{"compound": "amorphous InGaZnO4", "system": "O atom (bonded to 2 In and 2 Ga; 2.87 Å from the defect) at an O vacancy holding one H (charge -1; as H on metal; the missing O was bonded to 2 Ga and 1 Zn; nearest metals Zn at 1.6 Å, Ga at 1.8 Å, Ga at 1.9 Å, Zn at 3.2 Å and In at 3.3 Å)", "method": "DFT (r2SCAN)", "remark": "such values missed their lab check; a learned potential made the glass; it may ionize in a larger cell; metals trap two of the electrons, and in HSE06 such forms are almost never as stable as charge +1", "¹⁷O quadrupole coupling constant (C_Q) [MHz]": 3.30, "electric field gradient asymmetry parameter": 0.50}
{"compound": "amorphous multicomponent oxide with In, Ga and Zn cations in a mole ratio of 1:3:2", "system": "O atom (bonded to 1 In and 2 Ga; 3.53 Å from the defect) at an O vacancy holding two H (charge 0; as two H on metals; the missing O was bonded to 1 Ga and 3 Zn; nearest metals Ga at 1.8 Å, Zn at 2.0 Å, Zn at 2.2 Å, Zn at 2.2 Å and Ga at 3.0 Å)", "method": "LAK on r²SCAN geometries", "remark": "such values missed their lab check; a learned potential made the glass", "¹⁷O quadrupole coupling constant (C_Q) [MHz]": 5.09}
{"compound": "amorphous In-Ga-Zn oxide (In:Ga:Zn = 1:3:6)", "system": "O atom (bonded to 2 Ga and 2 Zn; 3.21 Å from the defect) at an O vacancy (charge +2; the missing O was bonded to 1 In and 2 Zn; nearest metals In at 2.3 Å, Zn at 2.6 Å, Zn at 2.9 Å, Zn at 2.9 Å and Zn at 3.1 Å)", "method": "LAK on r²SCAN geometries", "remark": "such values missed their lab check; a learned potential made the glass", "¹⁷O quadrupole coupling constant (C_Q) [MHz]": -1.55}